DFT results

Cu (Fm-3m), cleavage through a sheet of Rh on Cu sites in the (111) plane, 4.52 Rh per nm² or 1 per 4 primitive cells of the plane, neutral cell, cut between atomic planes 2.06 Å apart | r2SCAN+rVV10 on r2SCAN geometries (remark: not checked against measurements) | relaxed work of separation W_sep (both surfaces combined) 3.87 J/m²